Simulation summary

Calculations on La₂NiPtP₂ (No. 187) with r2SCAN yield a calculated E_gap of 0.00 eV.

Calculations on La₃CrAl₃Ge₂ (No. 189) with r2SCAN yield a mean atoms-in-molecules (AIM) basin volume for La of 22.9 Å3, a mean atoms-in-molecules (AIM) basin volume for Cr of 19.5 Å3, a mean atoms-in-molecules (AIM) basin volume for Al of 19.5 Å3 and a mean atoms-in-molecules (AIM) basin volume for Ge of 29.5 Å3.

With r2SCAN, we obtain for ZrMn2Ni9 (P4/mmm) an absorption cross section per unit volume of a small sphere in water from 400 to 700 nm of 10 μm²/μm³ and an absorption cross section per unit volume of a small sphere in water from 700 to 1350 nm of 4.4 μm²/μm³.

Calculations on Ni₂RhAu (No. 123) with HSE06 yield a calculated E_gap of 0.00 eV.

With r2SCAN, we obtain for CdCr2Se3S (Imm2) an average partial charge on cadmium by Bader partitioning of 0.85 e, an average partial charge on chromium by Bader partitioning of 1.32 e, an average partial charge on selenium by Bader partitioning of -0.84 e and an average partial charge on sulfur by Bader partitioning of -0.98 e.

Calculations on ErNiC₂ (No. 38) with r2SCAN yield a reflectance trough wavelength of 420 nm and a dip reflectivity R_dip of 32 %.

Calculations on ZnZrTe₂ (No. 38) with r2SCAN yield an Im ε_inter at ħω = 0.5 eV of 31, an Im ε_inter at ħω = 0.75 eV of 28, an Im ε_inter at ħω = 1 eV of 27, an Im ε_inter at ħω = 1.25 eV of 10, an Im ε_inter at ħω = 1.5 eV of 15 and an Im ε_inter at ħω = 2 eV of 12.

Calculations on RhIr (No. 12) with r2SCAN yield an Im ε_inter at ħω = 0.5 eV of 232, an Im ε_inter at ħω = 0.75 eV of 97, an Im ε_inter at ħω = 1 eV of 59, an Im ε_inter at ħω = 1.25 eV of 50, an Im ε_inter at ħω = 1.5 eV of 46 and an Im ε_inter at ħω = 2 eV of 38.

With r2SCAN, we obtain for Ti₅Au₂Al (No. 139) a principal EFG component Vzz at the Al site of 0.15 ×10²¹ V/m², an electric field gradient asymmetry η at the aluminum nucleus of 0.00, an Al NQCC (absolute value) of 0.535 MHz and a highest nuclear quadrupole resonance frequency of aluminum of 0.161 MHz.

With r2SCAN+rVV10, we obtain for Yb(H2SO4)2(HSO4)2 (P-1) a ΔE_hull of 50 meV/atom, an E_coh per atom of 4.22 eV atom⁻¹, a mass per unit volume of 2.94 g/cm³ and a ΔEf with SOC of -1.473 eV atom⁻¹.

With r2SCAN+rVV10, we obtain for Sr4AuGa (P4/mmm) an absolute value of the spin moment μS at the Ga site (SOC included) of 0.15 μ_B.

Calculations on CsHS2O7 (P-1) with r2SCAN shifted to the HSE06 gap yield a principal refractive index at 589 nm (35° from a) of 1.53, a refractive index n at 14° from [010] (λ = 589 nm) of 1.54 and an index of refraction at 589 nm for light polarized 22° from the c-axis of 1.57.

With r2SCAN, we obtain for SrIrPdGa₂ (No. 129) an Ir 5d orbital occupancy per atom of 8.3, an occupied Ir 5d band center relative to the Fermi level of -2.47 eV, a Pd 4d orbital occupancy per atom of 9.4, an occupied Pd 4d band center relative to the Fermi level of -3.39 eV, a Ga 4s orbital occupancy per atom of 1.3 and an occupied Ga 4s band center relative to the Fermi level of -6.76 eV.

With r2SCAN+U, we obtain for Ba₂Cu₂CrF₁₂ (No. 2) a nearest-neighbour Cu–F distance of 1.85 Å, a nearest-neighbour Cr–F distance of 1.88 Å and a nearest-neighbour Ba–F distance of 2.69 Å.

With r2SCAN+rVV10, we obtain for CsAcGeS₄ (No. 11) a cell volume per atom of 29.5 Å³ per atom.

Calculations on USbS (No. 129) with r2SCAN yield a nearest-neighbour U–S distance of 2.84 Å and a distance between nearest antimony atoms of 2.92 Å.

Calculations on Ca₂FeAlO₅ (No. 62) with r2SCAN+U yield a maximum spin moment within an atomic sphere of 3.71 μ_B, an average spin splitting in the highest 1 eV of occupied states of 0.015 eV, an avg. spin splitting (CBM to CBM + 1 eV) of 0.005 eV and an energy of the lowest competing magnetic order relative to the lowest altermagnetic order of 0.3 meV per magnetic atom.

With r2SCAN, we obtain for V₄Mo₃Ir (No. 123) a spectral width of the indefinite-permittivity range of 0.00 eV and an avg. Im ε_inter for λ from 800 to 2500 nm of 59.

In experiments on CsN3O4 (phase not stated), the density is 3.05 g/cm³. With r2SCAN, we obtain for CsN₃O₄ (No. 29) a ΔE_hull of 248 meV/atom, an E_coh per atom of 3.76 eV atom⁻¹ and a mass per unit volume of 3.02 g/cm³.

Calculations on LiTl₂AgS₄ (No. 82) with r2SCAN+rVV10 yield a heat of formation of -0.48 eV atom⁻¹.

Calculations on BaGaNbO5 (C2/c) with r2SCAN yield a Nb 4d orbital occupancy per atom of 2.5, a normalized first moment of the occupied Nb 4d projected density of states about the VBM of -3.30 eV, an O 2p orbital occupancy per atom of 5.0 and a normalized first moment of the occupied O 2p projected density of states about the VBM of -1.85 eV.

Calculations on SrGa2Si2O8 (C2/c) with r2SCAN yield a Ga 4s orbital occupancy per atom of 0.5, a normalized first moment of the occupied Ga 4s projected density of states about the VBM of -6.10 eV, a Ga 4p orbital occupancy per atom of 0.8, a normalized first moment of the occupied Ga 4p projected density of states about the VBM of -3.49 eV, a Si 3p orbital occupancy per atom of 0.9 and a normalized first moment of the occupied Si 3p projected density of states about the VBM of -3.58 eV.

Calculations on K₂NaNpO₅ (No. 71) with r2SCAN + SOC yield a valence-band spin splitting Δv of 0.00 meV, a k-linear spin-splitting coefficient of the valence band of 0.00 eV Å, a spin splitting of the conduction band of 0.00 meV and a spin-splitting coefficient α for conduction electrons of 0.00 eV Å.

With r2SCAN, we obtain for Pt₂In₃ (No. 164) a nearest-neighbour Pt–In distance of 2.72 Å.